DFT results

formula, space group, theory, electrical resistivity at 300 K [μΩ·cm]
Al3RhRu3Nb, Amm2, GGA-PBEsol, 13.2